crystal & space group & functional & Rh 4d electron count per atom (filled states) & centre of gravity of the occupied Rh 4d states with respect to the Fermi energy [eV] & B 2p electron count per atom (filled states) & centre of gravity of the occupied B 2p states with respect to the Fermi energy [eV] \\
\hline
Rh4Mg3B2 & #10 & r2SCAN & 8.5 & -2.92 & 2.5 & -5.11 \\